First-principles data

| crystal | space group | case | functional | result |
|---|---|---|---|---|
| FrK4Br5 | Immm | +2.4% uniaxial strain along [010] | r2SCAN meta-GGA | unit-cell parameter a 4.745 Å; cell length b 7.062 Å; cell parameter along the c axis 24.08 Å; density ρ 3.206 g/cm³; mean distance to the closest neighbouring atom 3.314 Å; distance from francium to the closest atom in its first coordination shell 3.531 Å |
| lanthanum ditelluride | #12 | uniaxial strain ε = +1.5% along [100] | r2SCAN meta-GGA | lowest zone-center optical phonon frequency (negative if imaginary) 42.09 cm^-1; orientationally averaged electronic relative permittivity εr,∞ 10.87; polarization-averaged long-wavelength refractive index 3.297 |